Calculated properties

EuAgSeF (P4/nmm, tetragonal), (1 0 1)-oriented surface, 11.1 Å film
functional: r2SCAN
remark: doubtful: it includes the strain energy of another functional's geometry
γ_surf: 0.7 J/m²

AsSBr (P2₁/m, monoclinic)
functional: r2SCAN+D3(BJ)
lattice parameter a: 6.253 angstrom
unit-cell parameter b: 3.712 angstrom
c: 6.598 angstrom

BaSrMgS₂I₂ (I4mm, tetragonal)
functional: HSE06
atomic volume: 31 A^3/atom

Sc₅Sb₄S (I4/mmm, tetragonal), (1 0 0)-oriented surface, 8.1 Å film
functional: optB88-vdW
WF: 4.1 eV

BaPdP (P-6m2), (11-20) surface, 8.3 Å film
functional: PBEsol
WF: 3.1 eV

ruthenium bismuth oxide RuBi₂O₆ (C2/m, monoclinic), Si at the Bi position (Si_Bi) (8-fold site), 1 in 8
functional: r2SCAN
average DOS within approximately ±0.4 eV of the Fermi level: 0.321 states/eV per atom

WSi2C3 (P3m1), P substituting for C (next to 4 Si), 1 in 12
functional: HSE06
average DOS within approximately ±0.4 eV of the Fermi level: 0.235 states/eV per atom

Fe2Co5Ni (I4/mmm)
functional: r2SCAN
remark: doubtful: two programs disagree under PBEsol
average DOS within approximately ±0.4 eV of the Fermi level: 0.718 states/eV per atom
spin polarization near the Fermi level: -64.56 %

Rb2OsO4 (I-42m), (101) surface, 5.1 Å film
functional: MS1
calculated direct gap Eg,dir: 1.454 eV

vanadium carbide V₃C (Pnma, orthorhombic)
functional: r2SCAN+rVV10
atomic volume: 11 A^3/atom

Li₂NiO₆I (R3, rhombohedral), Co at the Ni position (Co_Ni), 1 in 4
functional: HSE06
average DOS within approximately ±0.4 eV of the Fermi level: 0.079 states/eV per atom
spin polarization near the Fermi level: 97.20 %
net spin magnetization integrated over the cell: 9 Bohr magnetons
largest single-site spin moment (m_max): 3.316 Bohr magnetons

indium gallium aluminum nitride InGa₃Al₂N₆ (P31m, trigonal)
functional: PBEsol
wavenumber of the lowest-lying optical phonon at the Brillouin zone centre (negative if imaginary): 131.8 cm^-1